Simulation summary

orthorhombic WMo2 [Fmmm] (uniaxial strain ∥ [001]: +3%) was studied in GGA-PBEsol, where its lattice constant a equals 3.116 Å, its lattice constant b equals 4.392 Å, its lattice constant c equals 13.70 Å, its density equals 13.31 g/cm³, its mean distance to the nearest neighbour equals 2.693 Å and its shortest distance from Mo to its first shell of neighbours equals 2.693 Å.
monoclinic Sc3YGa2N6 [Cm] was studied in GGA-PBE, where its hole mass (harmonic mean over directions) equals 0.884 m_e.